Q: What does r2SCAN+rVV10 give for (cyclopentadienyl)tris(dimethylamido)hafnium adsorbed on pristine (110) surface of NiAl (slab cell with a surface area of 0.92 nm²) (remark: crowded by its periodic images)?
A: The closest N···Al contact, N of the molecule to Al of the surface is 2.00 angstrom, the closest Hf···Ni contact, Hf of the molecule to Ni of the surface is 3.01 angstrom, the closest Hf···Al contact, Hf of the molecule to Al of the surface is 3.26 angstrom, the relative lengthening of the molecule's most elongated Hf-N bond upon adsorption is 17 % and the q_Bader of the adsorbed molecule is -0.50 e.